First-principles data

Formula; Space group; Case; Theory; Remark; Result
rhombohedral NbBe3; R-3m; (0001)-oriented surface; r2SCAN+rVV10; -; surface formation energy 2.94 J/m^2
monoclinic ordered Sn0.75Ge1.25S3; P2_1; (10-1)-oriented surface; r2SCAN meta-GGA; -; VBM depth below vacuum 5.94 eV
hexagonal Y2Mg2Si2Te; P6_3/mmc; -; r2SCAN+rVV10; -; "shear elastic modulus 46 GPa; elastic modulus 112 GPa"
BaSrCuScO3Se; P4/nmm; -; HSE06+D3; -; magnetization M 0.00 Bohr magnetons per atom
ScCu4Ga; F-43m; -; DFT-LDA; -; bulk modulus B 151 GPa
tetragonal YFe4Pt2; P4_2/mnm; -; r2SCAN meta-GGA; -; volume per atom 16.0 A^3/atom
TaFe2Cu3; P6/mmm; -; DFT (PBEsol); -; "ρ 10.58 g/cc; energy relative to competing phases 372 meV per atom; total density of states (TDOS) at E_F 0.80 per eV per atom"
monoclinic Na6Ca(SO4)4; P2_1/c; -; r2SCAN+rVV10; -; volume per atom 12.6 A^3/atom
orthorhombic NbCoSi; Pnma; -; DFT (PBEsol); -; E_f -0.81 eV/atom
triclinic Ca7MnTaW7O32; P1; -; r2SCAN+U+rVV10; -; "shear elastic modulus 36 GPa; elastic modulus 96 GPa"
Ru2IrPt2Au2; Pnma; (001) surface; r2SCAN meta-GGA; -; "adsorption energy E_ads of O at the r2SCAN level -0.43 eV; adsorption energy E_ads of F at the r2SCAN level -0.73 eV; r²SCAN adsorption energy difference ΔE_O* − ΔE_F* 0.30 eV"
monoclinic CaMgAlPN4; Pc; (110)-oriented surface; r2SCAN meta-GGA; may be polar; surface formation energy 1.42 J/m^2